r2SCAN gives Ti replacing vanadium in L12 VRh3 (12.5% Ti) a lattice constant a of 3.780 Å, a mean distance from the doped site to its 12 nearest neighbours of 2.698 Å and a change in volume per atom of 0.455 %. r2SCAN predicts that Bi4Se3O4 (space group Amm2) has a lattice constant a of 8.390 Å, a lattice constant b of 3.927 Å, a lattice constant c of 13.27 Å, a density of 8.638 g/cm³, a mean distance to the nearest neighbour of 2.414 Å and a mean distance from Bi to its 4 nearest neighbours of 2.365 Å. r2SCAN gives BaYAgS2Se (space group Cmcm) a lattice constant a of 4.155 Å, a lattice constant b of 13.99 Å and a lattice constant c of 10.62 Å. r2SCAN predicts that Al replacing Si in Ta2RuSi2 (space group C2/m) (1 in 12) has a lattice constant a of 8.596 Å, a lattice constant b of 8.621 Å, a lattice constant c of 4.054 Å, a mean distance from the doped site to its 9 nearest neighbours of 2.624 Å and a change in volume per atom of 0.563 %.